DFT results

gas-phase reaction Hf(CH3)2Cp2 + SiH(OSiH3)3 → Hf(Si(OSiH3)3)(CH3)Cp2 + CH4, second reactant: a molecular model of a hydride; surface modeled: silica by ωB97X-D3(BJ) → r(Hf–Si) for the bond formed in the first product 2.68 Å, first-product Mayer bond order for the newly created Hf–Si bond 0.83, Hf Hirshfeld charge (first product) 0.45 e, r_H–C (new bond in product 2) 1.10 Å, Mayer bond order (MBO) of the newly formed H–C bond in the second product 1.00
silylation channel of the gas-phase HfI4 + Si2H6 reaction leading to Hf(SiH3)I3 + SiH3I by ωB97X-D3(BJ) → r(Hf–Si) for the bond formed in the first product 2.68 Å, first-product Mayer bond order for the newly created Hf–Si bond 1.00, Hf Hirshfeld charge (first product) 0.40 e, r_Si–I (new bond in product 2) 2.42 Å, Mayer bond order (MBO) of the newly formed Si–I bond in the second product 1.14, net charge on Si in the second product from Hirshfeld population analysis 0.28 e